First-principles data

Task: estimate the LAK with a full core hole on r²SCAN geometries result for an O atom (neighbours Ga at 1.83 Å (which has 4 O), Ga at 1.85 Å (4 O), Zn at 1.96 Å (4 O)) in a-In–Ga–Zn–O with cation ratio In:Ga:Zn = 1:3:2 (defect-free quenched configuration #7, spectral broadening 1 eV, measured ZnO peak used as the energy calibration standard) (remark: such values missed their lab check; a learned potential made the glass).
Answer: oxygen K-edge XAS onset (0.25 Mb cross-section threshold) 532.80 eV, absorption-weighted mean photon energy ⟨E⟩ at the O K edge from 528 to 548 eV 538.67 eV, O K-edge XANES peak energy (peak 1 of 2) 535.2 eV and O K-edge absorption peak energy (2nd of 2 peaks) 537.9 eV

Q: What does HSE06 on r²SCAN geometries give for an In atom (bonded to 6 O at 2.11 to 2.34 Å) in amorphous In-Ga-Zn oxide (In:Ga:Zn = 5:1:6) (defect-free, quenched sample 5) (remark: such values missed their lab check, which had only other elements; a learned potential made the glass)?
A: The quadrupole coupling constant C_Q of ¹¹⁵In is 196 MHz.

Task: estimate the rev-vdW-DF2//r²SCAN+rVV10 result for the etch step (*N)(*O)2Si(NH2) + HF(g) → (*N)(*O)2SiF + NH3(g) (HF replacing NH2, with a neighbouring group of the surface as the proton's relay) on a-Si2N2O slab carrying 1.7 NH2, 3.4 OH and 3.4 NH per nm² of surface (site: Si, initial bonds: O 1.63 Å, O 1.64 Å, N 1.71 Å, N 1.72 Å, bond broken: 1.71 Å, cell area: 1.18 nm²) (remark: not checked against measurements; one patch of a glass that a learned potential made; one site of one small amorphous model; the surface is metastable, as it has a lower form).
Answer: energy of adsorption before reaction (negative = favourable) -0.94 eV

Task: estimate the DFT-r2SCAN result for an In atom (bonded to 6 O at 2.07 to 2.35 Å) (the higher in coupling of 2 such) in a-In–Ga–Zn–O with cation ratio In:Ga:Zn = 3:1:1 (melt-quench model no. 7, without defects) (remark: such values missed their lab check, which had only other elements; a learned potential made the glass; the sign means little, as η is near 1).
Answer: quadrupole coupling constant C_Q of ¹¹⁵In 203 MHz and EFG tensor asymmetry 0.96

Task: estimate the TASK on r²SCAN geometries result for ZnO (P63mc) at a doping level of 2.6×10²¹ cm⁻³ (6.25% substitution of Zn by Pb) (neutral dopants in a periodic supercell, undoped r2SCAN lattice parameters, without SOC) (remark: not checked against measurements; the conduction band edge is ill-defined).
Answer: ΔE of the lowest split CBM level (doped minus undoped) -1.959 eV, unfolding weight of the lowest-energy CBM sublevel 30 %, shift of the second-lowest split CBM level upon doping 0.809 eV and spectral weight (split conduction band edge, 2nd-lowest level) 57 %

Task: estimate the LAK on r²SCAN geometries result for an O atom (bonded to 4 In; 2.79 Å from the defect) at an O vacancy (charge 0; the missing O was bonded to 3 In; nearest metals In at 1.5 Å, In at 1.9 Å, In at 2.7 Å, In at 2.8 Å and Zn at 2.9 Å) in amorphous indium zinc oxide with an atomic In:Zn ratio of 5:1 (remark: such values missed their lab check; a learned potential made the glass).
Answer: C_Q(¹⁷O) 2.34 MHz

Task: estimate the optB86b-vdW on r²SCAN geometries result for dissolved Sb in HfN (space group Fm-3m) (rich limits set by the pure elements or spontaneous vacancies, ignoring other compounds) (remark: not checked against measurements).
Answer: equilibrium activation energy for diffusion by the interstitial mechanism, relative to its most stable site (Hf-rich limit) 9.34 eV and equilibrium activation energy for diffusion by the interstitial mechanism, relative to its most stable site (N-rich limit) 10.85 eV

Q: What does rev-vdW-DF2 give for the H/Mo(100) penetration TS (most weakly held atom of an adsorbed H layer, 10.1 atoms per nm² (8 per cell), remainder left on the surface, between the shallow (≤ 2.15 Å) and deeper (2.15–4.3 Å) minima, both lowest-energy sites)?
A: The height h of H above the top atoms of the bare surface is -4.21 Å, the distance between H and the closest Mo atom is 1.77 Å, the distance between H and its nearest H neighbour in the adsorbed layer is 5.32 Å and the H Bader charge is -0.47 e.